Simulation summary

When a shorted capacitor of wurtzite Al0.67Sc0.33N (0001) between Mo(110) electrodes (8 cation planes thick, ordered alloy with zigzag chains of the rarer cation, bcc Mo strained to fit the film, abrupt single-domain model, with Hf in place of all the outermost cations at its top interface) is calculated with RPBE on r²SCAN+rVV10 geometries (remark: not checked against measurements), the average electron barrier of the two contacts, poled up minus poled down is -0.25 eV and the energy asymmetry between the polar states, E(P_up) − E(P_down) is -1.19 J m⁻².
When a short-circuited TiN(111)/ZrO₂(001)/TiN(111) capacitor with a polar Pca2_1 film and Ti-terminated electrodes (8 cation planes thick, rock-salt TiN strained to fit the film, abrupt single-domain model, polarization counted from cubic fluorite, with 1/2 F added for each outermost cation at its top interface) is calculated with TASK on r²SCAN+rVV10 geometries (remark: not checked against measurements; a band edge is near the Fermi level in r2SCAN+rVV10, so carriers may spill into the film; electrons in the film probably pin an interface's barrier), the average electron barrier of the two contacts, poled up minus poled down is 0.51 eV.
When a shorted capacitor of polar (Pca21) HfO2 (001) between W(110) electrodes (8 cation planes thick, bcc W strained to fit the film, abrupt single-domain model, polarization counted from cubic fluorite, with 1 O added for each outermost cation at its top interface) is calculated with r²SCAN+rVV10 (remark: not checked against measurements), the average electron barrier of the two contacts, poled up minus poled down is -0.46 eV, the energy asymmetry between the polar states, E(P_up) − E(P_down) is 0.04 J m⁻² and the bias V_TE on the top electrode for degenerate ±P states (linear approximation) is -0.04 V.
We ran LDA on r²SCAN+rVV10 geometries on a shorted capacitor of polar (Pca21) Hf0.5Zr0.5O2 (001) on Ti-ended TiN(111) and under Mo(110) (8 cation planes thick, ordered alloy, rock-salt TiN and bcc Mo strained to fit the film, abrupt single-domain model, polarization counted from cubic fluorite) (remark: not checked against measurements) and found that its average electron barrier of the two contacts, poled up minus poled down is 0.33 eV and its energy asymmetry between the polar states, E(P_up) − E(P_down) is -0.40 J m⁻².
We ran PBEsol on r²SCAN+rVV10 geometries on a short-circuited TiN(111)/Hf₀.₅Zr₀.₅O₂(001)/TiN(111) capacitor with a polar Pca2_1 film and Ti-terminated electrodes (8 cation planes thick, ordered alloy, rock-salt TiN strained to fit the film, single domain, polarization counted from cubic fluorite, with Ga in place of all the outermost cations and 1/2 O removed for each outermost cation at its top interface) (remark: not checked against measurements; an interface reacted) and found that its average electron barrier of the two contacts, poled up minus poled down is 0.02 eV and its energy asymmetry between the polar states, E(P_up) − E(P_down) is -0.76 J m⁻².
When a shorted FeCAP made of (111)-oriented Pca21 ZrO₂ and Ru(0001) electrodes (6 cation planes thick, hcp Ru strained to fit the film, abrupt single-domain model, polarization counted from cubic fluorite, with 1/2 O added and 1/2 H added for each outermost cation at its top interface) is calculated with LDA on r²SCAN+rVV10 geometries (remark: not checked against measurements), the average electron barrier of the two contacts, poled up minus poled down is 0.07 eV and the energy asymmetry between the polar states, E(P_up) − E(P_down) is -0.50 J m⁻².